Compound & Symmetry & Case & Method & Remark & Result \\
\hline
monoclinic Cr3MnSe4 & P2/m, #10 & - & DFT (PBEsol) & - & volume 16.5 Å³/atom \\
tetragonal HgGe4S5 & I4/mmm, #139 & - & DFT (r2SCAN) & - & computed band gap 0.00 eV \\
AlBNAs & R3m & at 0.5 GPa & r²SCAN+rVV10 & - & density of states within about 0.2 eV of the Fermi level 0.141 states/eV per atom \\
YMg2 & P6/mmm & - & revTPSS & - & density of states at the Fermi level 0.706 states/eV per atom; mean Fermi velocity 4.531 10⁵ m/s \\
CSi3 & P3m1 & -1.2% uniaxial strain along [0001] & Tersoff (force field) & - & volume 14.4 Å³/atom \\
tetragonal ordered PbHf0.5Zr0.5O3 & I4mm, #107 & - & SevenNet-0 (machine-learned potential) & - & volume 14.9 Å³/atom \\
hexagonal Cr4AlSnC2 & P-6m2, #187 & +2.4% biaxial strain in (0001), no Poisson relaxation & PBE+D2 & - & computed band gap 0.00 eV \\
MgCuZnO3 & P3m1 & - & DFT (PBE) & - & magnetic moment 0.08 μB/atom \\
Ga2TeSe & - & sheet, +1% uniaxial strain along a shortest lattice vector & DFT (PBE) & - & energy relative to the unstrained cell 0.534 meV/atom; uniaxial stress, positive in tension 0.574 N/m \\
Li2CdSnS4 & Pmn21 & +3.6% biaxial strain in the (001) plane, other dimensions held & DFT (PBEsol) & - & hole mass (harmonic mean over directions) 0.592 m_e; energy relative to the unstrained cell 15.30 meV/atom; mean in-plane stress, positive in tension 2.810 GPa \\
Fe2CoPd & P4/mmm & - & DFT (r2SCAN) & doubtful: it includes the strain energy of another functional's geometry & formation energy -0.01 eV/atom \\
trigonal ordered Mg0.25Cd0.25Zn0.5O & P3m1, #156 & (0001) plane strained biaxially by +2.25% & PBE+D4 & - & computed band gap 0.22 eV \\
tetragonal IrCuAl2 & P4/mmm, #123 & -3% biaxial strain in (100), no Poisson relaxation & DFT (PBEsol) & - & density of states within about 0.2 eV of the Fermi level 0.276 states/eV per atom \\
rhombohedral Pb4SnSe4Te & R3m, #160 & (0001) plane strained biaxially by -1.5% & rev-vdW-DF2 & - & strain normal to the (0001) plane 1.589 % \\
monoclinic ordered PtGe0.375Si0.625 & Pm, #6 & - & DFT-LDA & - & formation energy -0.64 eV/atom \\
trigonal Pb3S2Se & P31m, #157 & - & HSE06@PBE & - & computed band gap 1.67 eV \\
rhombohedral VAlO3 & R32, #155 & - & AM05 & doubtful: it includes the strain energy of another functional's geometry & formation energy -2.68 eV/atom \\
Sn3SiO8 & Cmmm & +3% uniaxial strain along [001] & DFT (PBE) & - & lattice constant a 6.525 Å; lattice constant b 6.570 Å; lattice constant c 6.416 Å; density 6.185 g/cm³; mean distance to the nearest neighbour 1.932 Å; shortest distance from O to its first shell of neighbours 1.835 Å \\
hexagonal FeB3N4 & P-6m2, #187 & at 0.5 gigapascals & PBE+D3(BJ) & - & density of states within about 0.2 eV of the Fermi level 0.171 states/eV per atom \\
trigonal ordered WSe1.5Te0.5 & P-3m1, #164 & P-3m1 configuration, 24% heteroatomic pairs & PBE+D3(BJ) & - & volume 20.9 Å³/atom \\
tetragonal BaCuTeF & P4/nmm, #129 & - & DFT (PBEsol) & doubtful & mean electronic relative permittivity 7.133; long-wavelength refractive index (mean over directions) 2.671 \\
Na6MnV2F18 & P1 & - & PBE+U & - & largest spin moment on one atom 2.980 μB \\
monoclinic KSr3V4O12 & P2, #3 & - & DFT (r2SCAN) & - & largest spin moment on one atom 1.030 μB \\
YNi9In2 & P4/mbm & - & DFT (PBE) & - & volume 13.6 Å³/atom \\